When F_{C}-Sc_{Si} in 4H-silicon carbide (4H polytype, charge -1, spin 1/2, on the hexagonal site of Si and the quasi-cubic site of C, about Cs symmetry, nucleus: F with 1 Si at 1.61 Å and 1 Sc at 2.02 Å, part of the defect, 2.02 Å from the atom with the most spin) is calculated with PBEsol on HSE06 geometries, the spin density integrated over the atom's Voronoi cell is 0.049 electrons.

We ran PBEsol on HSE06 geometries on F_{O}-Y_{Hf} in ferroelectric orthorhombic hafnium oxide (charge -1, spin 1/2, on the O site with 3 Hf at a mean 2.10 Å, about C1 symmetry, nucleus: F with 2 Hf at 2.16 to 2.20 Å and 1 Y at 2.36 Å, part of the defect, 2.16 Å from the atom with the most spin) (remark: this charge is never the stable one; the electron may be partly the host's own) and found that its spin density integrated over the atom's Voronoi cell is 0.007 electrons.